Computed values

We ran r²SCAN on a pair made of phosphorus at the silicon position and the oxygen self-interstitial (P_{Si}–Oᵢ) in quartz (O₂Si) in P3₂21, no. 154 (net spin 1 μB at charge 0 and 0 μB at charge -1, in a metastable form at charge 0) (remark: from an extrapolated curve; such values missed their lab check) and found that its E(q = 0, Req of q = -1) − E(q = 0, Req of q = 0) is 1.69 eV.